Calculated properties

With r2SCAN (VASP), we obtain for Al on Si's site at the triple Shockley stacking fault (5,3) on (0001) in SiC (space group P63mc) (4H polytype, Zhdanov numbers counted towards the Si face, charge -1, relative to its hexagonal site in the bulk on the polar fault's lower-energy side) (remark: not checked against measurements; uncertain by about 0.01 eV from the potential step across the fault) a relative defect energy ΔE at a cubic (k) site 0.9 Å from the fault mid-plane towards the anion-polar face of 0.134 eV, a relative energy of the site with local hexagonal stacking 1.6 Å from the fault midplane on the cation-face side of 0.067 eV, a relative defect energy ΔE at a cubic (k) site 3.5 Å from the fault mid-plane towards the anion-polar face of 0.205 eV, a relative energy of the site with local cubic stacking 4.1 Å from the fault midplane on the cation-face side of 0.078 eV and a relative defect energy ΔE at a cubic (k) site 13.5 Å from the fault mid-plane towards the anion-polar face of 0.259 eV.

With HSE06 on r2SCAN geometries (VASP), we obtain for C on Ge's site at the I3 (T2) stacking fault on (0001) in Ge (space group P63/mmc) (charge 0, relative to its site in the bulk) (remark: not checked against measurements) a site energy ΔE in a hexagonal (ABA) stacking environment, 1.2 Å from the central plane of the planar defect of 0.004 eV, a site energy ΔE in a cubic (ABC) stacking environment, 2.1 Å from the central plane of the planar defect of -0.033 eV and a site energy ΔE in a cubic (ABC) stacking environment, 4.5 Å from the central plane of the planar defect of -0.036 eV.

With HSE06 on r2SCAN geometries (VASP), we obtain for K interstitial at the (111) coherent twin boundary in Si (space group Fd$\bar{3}$m) (q = +1, with respect to the lowest-energy site in the bulk) (remark: not checked against measurements) a site energy at 0.0 Å from the fault center with 6 Si neighbors of -1.563 eV.

With HSE06 on r2SCAN geometries (VASP), we obtain for Ga-site C at the (111) ESF in GaAs (space group F$\bar{4}$3m) (charge state +1, relative to its bulk site on the lower-energy side of the polar fault) (remark: not checked against measurements; uncertain by about 0.005 eV from the potential step across the fault) a relative defect energy ΔE at a cubic (k) site 1.2 Å from the fault mid-plane towards the anion-polar face of -0.017 eV, a relative energy of the site with local hexagonal stacking 2.0 Å from the fault midplane on the cation-face side of 0.022 eV and a relative energy of the site with local cubic stacking 5.3 Å from the fault midplane on the cation-face side of -0.033 eV.